{"formula": "interstitial oxygen near the interface between amorphous Al2O3 and the underlying amorphous SiO2", "case": "on the amorphous SiO2 side of interface 1 at 5.6 Å, 1 O + 1 Si neighbours in the +1 state and 2 Si in the -2 state", "xc": "hybrid DFT (HSE06)", "remark": "one site in one model; a metastable level; not converged with the cell's size; this method missed its lab check", "E(0/-1) − EV, with EV of amorphous Al2O3 [eV]": 3.79, "trap depth below the conduction band of amorphous Al2O3, 0/-1 transition [eV]": 1.65, "E(0/-1) − EV, with EV of amorphous SiO2 [eV]": 4.31, "trap depth below the conduction band of amorphous SiO2, 0/-1 transition [eV]": 3.17, "E(-1/-2) − EV, with EV of amorphous Al2O3 [eV]": 3.01, "trap depth below the conduction band of amorphous Al2O3, -1/-2 transition [eV]": 2.43}